With optB88-vdW, we obtain for CdSnSiO5 (C2/c) (at 8 GPa) a mean atomic volume of 11.8 Å^3/atom.
With WC, we obtain for SrIr2As2 (I4/mmm) a density of electronic states g(E) within roughly 0.2 eV on either side of the Fermi level of 0.427 states/eV per atom.
With HSE06, we obtain for Cu2 Mn1 Se2 Si1 Te2 (Fmm2) a volumetric mass density of 5.219 g/cm^3, a mean distance to the closest neighbouring atom of 2.437 Å, a lattice parameter a of 8.302 Å, a lattice parameter b of 8.392 Å, a lattice constant c of 11.38 Å and a Mn-site bond length averaged over the 4 nearest neighbours of 2.684 Å.
Calculations on C1 Ga1 V2 (R-3m) with PET-OMat-S (machine-learned potential) yield an isotropic shear modulus μ (Hill approximation) of 78.91 GPa, an E_Hill of 200.6 GPa, a total energy with respect to the R3m structure of 41.32 meV/atom, a Poisson's ratio (Voigt–Reuss–Hill average) of 0.271, a speed of sound (longitudinal, polycrystalline) of 6.332 km s⁻¹ and a S-wave velocity of the polycrystalline material of 3.549 km s⁻¹.